Computed values

compound  case  functional  remark  result
rutile GeO2 (P42/mnm) with Ce/(Ce+Ge) = 6.25% (2.2×10²¹ cm⁻³)  periodic array of neutral dopants, at the undoped r2SCAN lattice, site symmetry mmm, no spin-orbit coupling  HSE06 on r2SCAN geometries  not checked against measurements  computed band gap of the pristine host 3.719 eV
amorphous multicomponent oxide with In, Ga and Zn cations in a mole ratio of 1:4:1  Ga atom (neighbours O at 1.84, 1.84, 1.85 and 1.86 Å; nearest metal Zn at 3.02 Å; 2.39 Å from the defect) at interstitial H (charge +1; as a hydroxyl; nearest metals Ga at 2.4 Å, Zn at 2.5 Å, Ga at 3.1 Å, Ga at 3.2 Å and Ga at 3.3 Å)  r2SCAN meta-GGA  not checked against measurements; a learned potential made the glass; includes a lasting rearrangement of the glass; without the cell's charged background, about 0.2 eV higher per unit of positive charge; with the core hole its sign may differ  initial-state contribution to the Ga 1s binding energy shift from the average over Ga atoms in the defect-free film 0.41 eV; ΔEB(Ga 1s, initial state) with respect to the same site in the defect-free cell 0.46 eV